DFT results

1. alpha-quartz silica(0001) (P3$_{2}$21), 12.7 Å slab: DFT (LDA) (remark: doubtful: it includes the strain energy of another functional's geometry) E$_{surf}$ 2.6 J/m²; vs experiment: SiO2 (quartz, P3121): mean surface energy 0.78 J/m² (powder)
2. ScAlO$_{3}$ (scandium aluminate) (R$\bar{3}$), (11$\bar{2}$0) surface plane, 7.6 Å slab: MACE-MPA-0 (machine-learned potential) E$_{surf}$ 1.4 J/m²
3. rhombohedral bismuth(11$\bar{2}$0), 6.9 Å slab: PET-OMat-S (machine-learned potential) E$_{surf}$ 0.5 J/m²; vs experiment: Bi (phase not stated): mean surface energy 0.501 J/m² (509 to 518 K)
4. NbSiC$_{2}$(10$\bar{1}$0) (P6$_{3}$mc), 5.5 Å slab: r2SCAN+rVV10 (remark: doubtful: it includes the strain energy of another functional's geometry) E$_{surf}$ 1.9 J/m²
5. WMo2 (Fmmm), (100) surface, 4.7 Å film: PET-OMAD-S (machine-learned potential) E$_{surf}$ 3.8 J/m²
6. Na2ThF6 (P-62m), (10-10) slab, film 20.7 angstroms in thickness: DFT-PBEsol E$_{surf}$ 0.3 J/m²
7. CoNi$_{2}$Si$_{6}$(001) (Immm), 5.7 Å slab: DFT-PBEsol E$_{surf}$ 1.7 J/m²
8. Fe$_{3}$Co(100) (Pmma), 5.9 Å slab: PET-OMat-S (machine-learned potential) E$_{surf}$ 2.5 J/m²
9. FeSi-type RuGe(001), 9.7 Å slab: r2SCAN+rVV10 (remark: doubtful: it includes the strain energy of another functional's geometry) E$_{surf}$ 2.1 J/m²
10. AgInSe$_{2}$ (silver indium selenide) (P4/nmm), (100) surface plane, 7.9 Å slab: PET-MAD-S 1.6 (machine-learned potential) E$_{surf}$ 0.4 J/m²
11. Cs$_{2}$HF(11$\bar{2}$0) (R$\bar{3}$m), 4.3 Å slab: r2SCAN+D3(BJ) (remark: doubtful: it includes the strain energy of another functional's geometry) E$_{surf}$ 0.2 J/m²
12. Mn$_{3}$Pt(0001) (P6$_{3}$/mmc), 7.9 Å slab: MACE-MPA-0 (machine-learned potential) E$_{surf}$ 1.6 J/m²